With PBEsol, we obtain for O at the asymmetric 82° grain boundary (-1 3 -2)/(-1 0 1) in C54 TiSi2 (lowest arrangement found, 4.97 solute atoms per nm², with a the shortest axis and c the longest) (remark: not checked against measurements; the solute changed the boundary's structure; a lower structure may exist) a segregation energy averaged over the solute atoms (from the most favourable site in bulk TiSi₂, negative for binding) of -1.81 eV.